Simulation summary

Ba2CuO2Cl (R-3m, No. 166), cadmium substitutional on copper (Cd(Cu)), site fraction 1/4 by DFT-PBE (remark: doubtful: it includes the strain energy of another functional's geometry) => ΔE_sub 1.34 eV
Al4P2AsSb (R3m), Ge substituting for Sb, 1 in 4 by DFT-PBE => ΔE_sub 0.17 eV
NbSnS2 (P63/mmc, No. 194), indium substitutional on tin (In(Sn)), site fraction 1/8 by SevenNet-l3i5 (machine-learned potential) => ΔE_sub -0.11 eV
CsLi2Cl3 (Cmcm, No. 63), manganese substitutional on lithium (Mn(Li)), site fraction 1/8 by SevenNet-0 (machine-learned potential) => ΔE_sub 2.34 eV
Hg2Zn3S5 (Cm), As substituting for S (site 2 of 5), 1 in 15 by DFT (r2SCAN) => ΔE_sub 2.52 eV
In2Al2P3As (Pmm2, No. 25), germanium substitutional on aluminum (Ge(Al)) (next to 4 P), site fraction 1/8 by vdW-DF-cx (remark: doubtful: it includes the strain energy of another functional's geometry) => ΔE_sub 2.05 eV
Pd6ZnPb (P4/mmm, No. 123), silver substitutional on lead (Ag(Pb)), site fraction 1/4 by SevenNet-l3i5 (machine-learned potential) => ΔE_sub 0.86 eV
SrPbNb2O6 (Fm-3m, No. 225), thallium substitutional on lead (Tl(Pb)), site fraction 1/4 by DFT (LDA) (remark: doubtful: it includes the strain energy of another functional's geometry) => ΔE_sub -0.98 eV
WMoSe4 (P-6m2, No. 187), niobium substitutional on molybdenum (Nb(Mo)), site fraction 1/4 by PBE+D3(BJ) => ΔE_sub -0.47 eV
MgZn2O3 (P3m1, No. 156), gallium substitutional on zinc (Ga(Zn)) (site 1 of 2), site fraction 1/8 by DFT (LDA) (remark: doubtful: it includes the strain energy of another functional's geometry) => ΔE_sub -0.04 eV
B1 aluminum nitride, silicon substitutional on aluminum (Si(Al)), site fraction 1/27 by DFT (LDA) (remark: doubtful: it includes the strain energy of another functional's geometry) => ΔE_sub 4.38 eV
Ga5AlN6 (P3m1, No. 156), cadmium substitutional on gallium (Cd(Ga)) (site 5 of 5), site fraction 1/20 by r²SCAN+rVV10 => ΔE_sub 4.13 eV
carbon (R-3m, No. 166), oxygen substitutional (O(C)) (site 2 of 2), site fraction 1/64 by r²SCAN+rVV10 (remark: doubtful: it includes the strain energy of another functional's geometry) => ΔE_sub 2.89 eV
TaNbN2 (Pmm2, No. 25), oxygen substitutional on nitrogen (O(N)) (site 2 of 4), site fraction 1/12 by DFT-PBE (remark: doubtful: it includes the strain energy of another functional's geometry) => ΔE_sub -0.44 eV
2H-molybdenum disulfide, bismuth substitutional on sulfur (Bi(S)), +3.6% (0001) epitaxial strain, dopant fraction 1/16 by PET-OMat-S+D3(BJ) (machine-learned potential) => ΔE_sub 1.90 eV
Sc2InGaO6 (Cm), F substituting for O (next to 1 Ga), 1 in 18 by r²SCAN+D3(BJ) (remark: doubtful: this method may have relaxed the cell to another structure than the given one) => ΔE_sub 1.05 eV
Si2CGe (P3m1, No. 156), antimony substitutional on silicon (Sb(Si)) (3-fold site), site fraction 1/18 by DFT-PBE => ΔE_sub 0.59 eV
MnFe2NiB2 (Fmm2, No. 42), cobalt substitutional on manganese (Co(Mn)), site fraction 1/6 by DFT (r2SCAN) (remark: doubtful: it includes the strain energy of another functional's geometry) => ΔE_sub 0.18 eV
Hf3ZrSe8 (P2/m, No. 10), sulfur substitutional on selenium (S(Se)) (site 2 of 4), site fraction 1/16 by r²SCAN+D3(BJ) => ΔE_sub -0.48 eV
Ag3Ga (Pm-3m, No. 221), aluminum substitutional on gallium (Al(Ga)), site fraction 1/8 by DFT (r2SCAN) => ΔE_sub -0.17 eV
InAl2Sb3 (P1, No. 1), germanium substitutional on aluminum (Ge(Al)) (site 4 of 4), site fraction 1/8 by PET-MAD-S 1.6 (machine-learned potential) => ΔE_sub 0.96 eV
CdSnO3 (R32), Bi substituting for Sn, 1 in 6 by DFT (r2SCAN) (remark: doubtful: it includes the strain energy of another functional's geometry) => ΔE_sub 2.52 eV
Al3P2As (P1), S substituting for As (site 1 of 2), 1 in 4 by RPBE (remark: doubtful: it includes the strain energy of another functional's geometry) => ΔE_sub 0.11 eV
ScAlN2 (P-3m1, No. 164), hafnium substitutional on scandium (Hf(Sc)) (site 1 of 2), site fraction 1/12 by DFT-PBEsol (remark: doubtful: it includes the strain energy of another functional's geometry) => ΔE_sub -0.34 eV